{"formula": "P4S3Se3", "sg": "Cm", "xc": "r2SCAN", "remark": "doubtful", "electronic DOS in a window of about ±0.2 eV centered on the Fermi energy [states/eV per atom]": 0.072}
{"formula": "Te", "sg": "Pbam", "case": "at 4 GPa", "measured": "Te (trigonal) at ambient pressure: band gap = 0.32 eV (low (cryogenic) temperature)", "xc": "HSE06", "theoretical band gap [eV]": 0.0}